Simulation summary

Crystal  Space group  Case  Method  Result  measured
trigonal InGa2As3  #156  -  DFT-LDA  lowest ω_opt(Γ) (< 0 if imaginary) 44.17 1/cm  -
LaOBiS2  P4/nmm  +1.5% uniaxial strain along [110], other dimensions held  r2SCAN+rVV10  lowest ω_opt(Γ) (< 0 if imaginary) -105.8 1/cm  -
ZrMoN2  P4/mmm  -  DFT (PBEsol)  lowest ω_opt(Γ) (< 0 if imaginary) -117.8 1/cm  -
wurtzite boron nitride  -  biaxial ε∥ = +3%, (0001) plane  DFT (PBE)  lowest ω_opt(Γ) (< 0 if imaginary) 469.5 1/cm; ε∞ (isotropic average) 4.609  unstrained BN (phase not stated): electronic permittivity 4.5